Task: estimate the WC result for the (001) orthorhombic NiPTi surface (space group Pnma, #62) (10.3 Å thin film).
Answer: electronic density of states near the Fermi level (within about 0.2 eV) 0.912 states/eV per atom

Task: estimate the rVV10 result for NbMoS3Se (space group Pm).
Answer: electronic density of states near the Fermi level (within about 0.2 eV) 0.624 states/eV per atom, isotropic shear modulus μ (Hill approximation) 31.58 GPa, VRH Young's modulus 79.05 GPa and Voigt-Reuss-Hill Poisson ratio ν_VRH 0.252

Task: estimate the PET-MAD-S 1.6 (machine-learned potential) result for cubic In3LiNb4Ru8 (space group Pm-3m, #221).
Answer: bulk modulus 199 GPa

Task: estimate the PET-OMat-S (machine-learned potential) result for Ti-site Mo in orthorhombic SnTi2Zn5 (space group Pbam, #55) (1 out of 8).
Answer: ΔE_sub 1.0 eV